Calculated properties

Calculations on the (0 0 1) face of BiTeS [C2/m] (16.9 Å film) with r2SCAN meta-GGA (remark: doubtful: it includes the strain energy of another functional's geometry) yield a surface energy γ of 0.18 J/m^2. Calculations on the (100) surface of V3W3Mo [P-1] (9.2 Å film) with DFT (PBEsol) yield a surface energy γ of 3.66 J/m^2. Calculations on the (1 1 0) face of In4AuTi5 [P4/mmm] (8.3 Å film) with DFT-LDA (remark: doubtful: it includes the strain energy of another functional's geometry) yield a surface energy γ of 1.69 J/m^2. Calculations on the (1 0 0) face of theta-Al2O3 (5.7 Å film) with rigid-ion Morse (force field) yield a surface energy γ of 1.70 J/m^2. Measurements on Al2O3 (phase not stated) find a mean surface energy of 0.905 J/m² (polycrystal). Calculations on the (010) surface of ScHfAu4 [C2/m] (5.3 Å film) with HSE12s (remark: doubtful: it includes the strain energy of another functional's geometry) yield a surface energy γ of 1.91 J/m^2. With r2SCAN+rVV10, we obtain for the (311) surface of NbRh3 [Pm-3m] (7.0 Å film) a surface energy γ of 3.29 J/m^2. Calculations on the (010) surface of Ir5RhAl6 [Cmmm] (12.7 Å film) with DFT (PBEsol) yield a surface energy γ of 2.03 J/m^2. Calculations on the (1 1 0) face of BiGaPd2Ti2 [I-42d] (4.3 Å film) with DFT (PBEsol) yield a surface energy γ of 1.36 J/m^2. Calculations on the (10-10) face of IrRu [P-3m1] (7.0 Å film) with WC (remark: doubtful: it includes the strain energy of another functional's geometry) yield a surface energy γ of 3.04 J/m^2. With r2SCAN meta-GGA, we obtain for the (10-10) face of CuPd3 [P6_3/mmc] (9.3 Å film) a surface energy γ of 1.55 J/m^2. Calculations on the (110) surface of TaAu2Cu [P4mm] (4.1 Å film) with r2SCAN+SOC (remark: doubtful: it includes the strain energy of another functional's geometry) yield a surface energy γ of 1.67 J/m^2. With HSE06 hybrid DFT, we obtain for the (1 1 1) face of Ir3Ru [Pm-3m] (11.0 Å film) (remark: doubtful: it includes the strain energy of another functional's geometry) a surface energy γ of 2.79 J/m^2. Calculations on the (110) surface of Y4ScCu5 [P4/mmm] (4.8 Å film) with HSE12 (remark: doubtful: it includes the strain energy of another functional's geometry) yield a surface energy γ of 1.14 J/m^2. Calculations on the (0001) face of WNb3 [R-3m] (3.7 Å film) with HISS (remark: doubtful: it includes the strain energy of another functional's geometry) yield a surface energy γ of 2.94 J/m^2. Calculations on the (010) surface of Pd3Te2 [Ibam] (21.9 Å film) with DFT (PBEsol) yield a surface energy γ of 0.46 J/m^2. With TM, we obtain for the (100) surface of InGa4As2Sb3 [I-4m2] (6.4 Å film) (remark: doubtful: it includes the strain energy of another functional's geometry) a surface energy γ of 0.59 J/m^2.